{"compound": "Ba2SrMgSe2S2", "space_group": "Pm", "system": "(3+3) SL", "method": "HSE", "mean S–neighbor distance (6 nearest neighbors) [Å]": 3.044, "mean Se–neighbor distance (6 nearest neighbors) [Å]": 3.120}